* ZnY2Sc [P4/mmm]: MS-B86bl density of states within about 0.2 eV of the Fermi energy 1.391 states/eV per atom, avg. Fermi velocity v_F 2.110 10⁵ m/s
* Zr4Ga2CN [P-3m1]: SCAN+rVV10 (remark: doubtful: it includes the strain energy of another functional's geometry) formation energy -1.11 eV per atom
* Na3Ag2AuC6 [C2/m]: HSE06 cell volume per atom 18.9 A^3/atom
* SrMgC2O6 [R-3], +1% biaxial strain in the (0001) plane: HSE06 calculated energy gap 7.04 eV
* InGaAlAs3 [P6_3mc]: PET-OMat-S (machine-learned potential) Hill-averaged shear modulus G_H 32.16 GPa, modulus of elasticity (Hill average) 81.24 GPa, elastic tensor component C11 102.6 GPa, elastic tensor component C12 39.94 GPa, elastic tensor component C13 27.21 GPa, elastic tensor component C33 120.8 GPa
* epsilon-FeSi [P2_13]: RPA@r2SCAN energy relative to the CsCl-type phase -81.20 meV per atom
* RbKCaSnO4 [P2/m], ε_biax = +3% in the (001) plane: r2SCAN+rVV10+SOC E_strain 16.94 meV per atom, average in-plane stress (tensile positive) 5.691 GPa
* SrCaCl4 [P4/nmm], 2 + 2 superlattice: LDA mean high-frequency relative permittivity 3.169, directionally averaged long-wavelength refractive index 1.780, refractive index difference n_e − n_o 0.002
* KNaMg2As2 [P4mm]: PBEsol electron effective mass 0.13 m₀
* Si3CGe2 [I-4m2], -2.4% [110] uniaxial strain: r²SCAN unit cell dimension a 3.592 Å, c 15.71 Å, ρ 3.958 g/cc, mean nearest-neighbour distance 2.183 Å, shortest C–neighbor distance in the first coordination shell 2.053 Å, longest C–neighbour distance in the first coordination sphere 2.053 Å
* CdGaSbTe [R3m], ε_biax = +1.5% in the (0001) plane: B3PW91 calculated lowest direct band-gap energy E_dir 0.625 eV, E_strain 3.292 meV per atom, average in-plane stress (tensile positive) 1.293 GPa
* MgYGaSn [Pmmm]: WC density of states within about 0.2 eV of the Fermi energy 0.417 states/eV per atom, avg. Fermi velocity v_F 6.770 10⁵ m/s